First-principles data

Calculations on the reaction CH2CHCH* → CHCHCH* + H* on Si-terminated hexagonal MoSi2(10-11) with RPBE//rev-vdW-DF2 yield an intrinsic activation energy of the surface step, from the adsorbed reactant of 0.74 eV.
With ωB97M-V/C-PCM//B3LYP-D4, we obtain for aqueous-phase scission of the indium–nitrogen bond in In(OH)F(H₂O)-NHIn(OH)₂(H₂O) (a molecular model for InN) by the HF₂⁻ ion (3 further explicit waters, etchant at 1 mol/L, a path on which the metal first binds the new group) (remark: this method missed its lab check; the metal has fewer neighbors than in many solids, so may react far more easily than its film; the metal may hold too few waters; ωB97M-V's barriers on metals are below measured ones; forms with a further bridge, which can be much lower, were left out) a free energy of activation ΔG_act (25 °C, max. rise from reactants or any prior minimum) of 78.1 kJ mol⁻¹ and a decadic logarithm of the Eyring–Polanyi rate per bond in s⁻¹ at 25 °C with etchant at 1 mol dm⁻³ of -0.9.
Calculations on the gas-phase dissociation Mo(NMe2)4⁻ → Mo(NMe2)3 + NMe2⁻ with ωB97M-V//ωB97X-D3(BJ) (remark: not checked against measurements; the ion is at best metastable) yield a fragmentation energy at 0 K of 2.41 eV.
Calculations on near-interface regular Si-Si bond in Si₄O₅N₂ on Si(001) (1.0 Å into the Si from interface 1, total charge 0, reaction: Si-Si + NH3 → Si-NH2 + H-Si) with r2SCAN (remark: one path at one site in one model; only H's modes are counted; not checked against measurements) yield a ZPE correction to Ea,fwd with ordinary hydrogen (protium) of -0.185 eV, a zero-point energy contribution to the forward reaction barrier for deuterium of -0.131 eV, a ΔZPE of the reverse barrier with hydrogen of -0.069 eV, a zero-point shift of the backward barrier, ²H of -0.049 eV, a zero-point energy contribution to ΔE of reaction, with hydrogen of -0.117 eV and a reaction-energy shift from zero-point motion for ²H of -0.083 eV.
Calculations on the aqueous cleavage of the Si-H bond of Si(OSiH3)3-H (a cluster model of silicon's native oxide) by OH⁻ (3 further explicit waters, etchant at 1 mol/L, associative path) with ωB97M-V/SMD//B3LYP-D4 (remark: this method missed its lab check) yield a free energy of activation ΔG_act (25 °C, max. rise from reactants or any prior minimum) of 46.2 kJ mol⁻¹, a decadic logarithm of the Eyring–Polanyi rate per bond in s⁻¹ at 25 °C with etchant at 1 mol dm⁻³ of 4.7 and a base-10 logarithm of the second-order rate constant per bond in L/(mol·s) from the Eyring equation at 25 °C and infinite dilution of 4.7.
With scalar-relativistic r2SCAN, we obtain for the phosphorus–manganese neutral-atom pair in isolation (lowest electronic state found, the interaction energy over the bare nuclei's repulsion) (remark: not checked against measurements) a screening function Φ(R = 0.5 Å) of 0.0716, a screening function Φ(R = 0.6 Å) of 0.0502, a screening function Φ(R = 0.7 Å) of 0.0359, a screening function Φ(R = 0.8 Å) of 0.0245, a screening function Φ(R = 0.9 Å) of 0.0164 and a screening function Φ(R = 1 Å) of 0.0111.
Calculations on intact adsorbed hexafluoroacetylacetone (enol) on α-cristobalite SiO₂(101) with 4.9 Q³ silanols/nm² (coverage 0.61 per nm²) with r2SCAN on r2SCAN+rVV10 geometries yield a vacuum level (VL) shift due to the adsorbate, referenced to the adsorbate-free surface of -0.40 eV.
Calculations on gaseous TaF5(CO) (name: carbonylpentafluorotantalum) with ωB97X-D3(BJ) yield a θ_max(F–Ta–F) of 158 °.
With rev-vdW-DF2//r2SCAN+rVV10, we obtain for a neutral Ge atom on Si's site in Cl-terminated Si(001)-(2×1) (2.36 nm² cell) (remark: r2SCAN+rVV10 missed its lab check) an energy of the atom in the sixth layer relative to the ninth layer of 0.00 eV.
With PBE0-D3(BJ)//ωB97X-D3(BJ), we obtain for dissociative electron attachment to gas-phase ScCl₃(CO) yielding Cl⁻ and ScCl₂(CO) (remark: not checked against measurements) a 0 K thermochemical threshold energy of 1.09 eV.
With HSE06 on r2SCAN geometries, we obtain for an O atom (bonded to 4 In; 3.75 Å from the defect) at interstitial H (charge +1; as a hydroxyl; nearest metals In at 2.7 Å, In at 2.8 Å, In at 2.9 Å, In at 3.0 Å and In at 3.1 Å) in non-crystalline In–Ga–Zn oxide with [In]:[Ga]:[Zn] = 4:1:1 (remark: such values missed their lab check; a learned potential made the glass; includes a lasting rearrangement of the glass) a ¹⁷O C_Q of -2.25 MHz.
Calculations on substitutional Al on the C site at the (4,2) single Shockley stacking fault on the (0001) plane in carborundum (#186) (6H polytype, Zhdanov numbers counted towards the Si face, charge -1) with r2SCAN yield a Bader charge of Al at the site nearest the fault plane of 2.06 e, a shortest interatomic distance from Al at the site adjacent to the fault plane (closest site) of 2.179 Å, a Q_Bader(Al), far from the fault of 2.06 e and a shortest interatomic distance to Al at a site far from the fault of 2.179 Å.
Calculations on the aqueous cleavage of the As-O bond of As(OH)2-OAs(OH)2 (a cluster model of the native oxide of a III-V compound of As) by OH⁻ (3 further explicit waters, etchant at 1 mol/L, associative path) with r2SCAN-D4/SMD//B3LYP-D4 (remark: this method missed its lab check) yield a free energy of activation ΔG_act (25 °C, max. rise from reactants or any prior minimum) of 57.6 kJ mol⁻¹ and a decadic logarithm of the Eyring–Polanyi rate per bond in s⁻¹ at 25 °C with etchant at 1 mol dm⁻³ of 2.7.
With CCSD(T)//ωB97X-D3(BJ), we obtain for the fragmentation of an isolated BH(OH)₂ molecule into BH(OH)⁻ and OH upon electron attachment (remark: not checked against measurements) a 0 K thermochemical threshold energy of 6.23 eV.
Calculations on the Σ11 (113)[1-10] symmetric tilt grain boundary in fcc Al with RPBE (remark: not checked against measurements) yield a W_sep of 1.59 J m-2.
With r2SCAN, we obtain for an added Mo atom in a-Ta₂O₅ (charge +1, mean over cells' lowest sites) (remark: this method missed its lab check; a learned potential made the glass) a first-neighbour distance of the Mo atom of 2.07 Å.
Calculations on a free-standing (111) film of 5 cation layers cut from cubic P-43m HfO2 (at -1.5% biaxial strain, bare, held to its symmetry) with LDA on r2SCAN+rVV10 geometries (remark: not checked against measurements; keeps its phase only while its symmetry is held) yield a surface energy per unit area (mean of both faces, relative to the equally strained crystal) of 1.28 J m-2, a total energy minus that of the strain-free bulk P21/c structure of 473.6 meV per cation and a vacuum-level shift on going from the negatively to the positively polarised face of -0.07 eV.
With r2SCAN-D4//ωB97X-D3(BJ), we obtain for the gas-phase electron-impact dissociative ionization La(OH) + e⁻ → OH⁺ + La + 2e⁻ (remark: not checked against measurements; an atom's spin-orbit lowering may be too small) a 0 K thermochemical threshold energy of 18.19 eV.
With HSE06 on r2SCAN+rVV10 geometries, we obtain for a free-standing (010) film of 6 cation layers cut from monoclinic (P21/c) Hf0.5Zr0.5O2 (Hf and Zr in alternate planes, with 2 HF taken up on each face per 27 Å² cell) (remark: not checked against measurements; sensitive to the arrangement of H; the k-mesh can miss a band edge) an Eea relative to the bulk conduction-band edge (mean of both sides) of 3.01 eV.
Calculations on a single Cu adatom at an A-type step on Cu(111) with Al in every other edge site with PBEsol (remark: the same calculation in r2SCAN+rVV10 missed its lab check on barriers; the added element's arrangement is assumed) yield an activation energy for adatom hopping on the upper terrace of 0.056 eV, a step-edge diffusion barrier (hopping along the step's foot) of 0.387 eV, a step-down diffusion barrier via the hopping mechanism, relative to the upper-edge site of 0.442 eV, an excess energy of the hop-down transition state over the terrace-hop transition state of 0.333 eV, a step-descent barrier by exchange, from the upper step edge of 0.269 eV and a step-edge (Ehrlich–Schwoebel) barrier for interlayer exchange, descent saddle minus terrace saddle of 0.160 eV.
Calculations on the reaction CH₃CH(CH₃)NCHCNC(CH₂)CH₃* + O* → CH₃CH(CH₃)NCHCNC(CH₂)CH₂* + OH* on the Ni(111) surface with rev-vdW-DF2 (remark: this method missed its lab check; the barrier may be too low, as DFT didn't follow the whole path) yield an activation energy relative to the separately adsorbed reactants of 1.22 eV.
Calculations on the copper–germanium neutral-atom pair in isolation (lowest electronic state found, classical scattering by the repulsive part of the potential, by centre-of-mass energy) with scalar-relativistic ωB97M-V (remark: not checked against measurements) yield a diffusion cross-section Q⁽¹⁾ at E = 100 eV of 3.57 Å², a diffusion cross-section Q⁽¹⁾ at E = 300 eV of 2.30 Å², a diffusion cross-section Q⁽¹⁾ at E = 1000 eV of 1.25 Å² and a diffusion cross-section Q⁽¹⁾ at E = 3000 eV of 0.631 Å².
Calculations on the reaction O-H* + SiH3Cl → O-SiH3* + HCl on amorphous Al₂O₃ with 7.2 OH per 100 Å² of surface (1.11 nm² cell, gas at 10 Pa) with transition-state theory on optB88-vdW//r2SCAN+rVV10 (remark: not checked against measurements; one patch of a glass that a learned potential made; other bonds change too; the slab has a lower form) yield an Arrhenius activation energy for product desorption into the gas phase at 250 °C of 0.19 eV and a log10 of the desorption rate constant of the gaseous product in s⁻¹ at 250 °C of 12.2.
With r2SCAN+rVV10//rev-vdW-DF2, we obtain for a layer of adsorbed CH3C(NCH3)2 on the Al/Sc-terminated Al₃Sc(111) slab (2.03 nm² cell, Me-amd: N,N'-dimethylacetamidinate) (remark: not checked against measurements; a forced packing, past saturation) a mean formation energy per adsorbate at 4.4 per nm², referenced to CH₄(g), NH₃(g) and H₂(g) of 4.52 eV.